Task: estimate the PET-OMat-S (machine-learned potential) result for cubic Mn4CuS8 (F-43m) (remark: not the ground state).
Answer: lowest optical phonon at the zone centre (negative if imaginary) 128.4 cm⁻¹

Q: What does HSE06 give for a neutral Al-on-Co antisite in Zr3Co2PdAl3 (P31m) (27-atom cell)?
A: The density of states within about 0.4 eV of the Fermi level is 0.307 states/eV per atom.

Task: estimate the r²SCAN result for neutral hafnium on the cobalt site (HfCo) in tetragonal HfRh2Co (P4/mmm) (supercell size: 32 atoms, reference: pure elements).
Answer: formation energy -1.02 eV

Q: What does r2SCAN-L give for a neutral Pt vacancy (6-fold site) in MnPt3O6 (Cmmm) (30-atom cell) (remark: not the ground state)?
A: The net spin moment of the cell is 11 μB and the largest spin moment on one atom is 3.945 μB.

Task: estimate the PBEsol result for a neutral Si-on-Ga antisite in Y3NiGa3Si2 (P31m) (27-atom cell, from the pure elements).
Answer: formation energy 0.20 eV

Q: What does HSE06 give for orthorhombic Bi2OSF2(110) (Pmc21) (6.9 Å thick)?
A: The electron affinity is 3.61 eV.

Task: estimate the PBEsol+DMFT result for hexagonal Nb6CuAs2 (P-62m).
Answer: largest lasting moment of a d shell in the paramagnet 0.164 μB, largest instantaneous moment of a d shell 1.748 μB and mass enhancement of the quasiparticles 1.129

Task: estimate the r2SCAN+rVV10 result for tetragonal YZnNiGe2(100) (I-4m2) (4.0 Å thick) (remark: doubtful).
Answer: work function 4.11 eV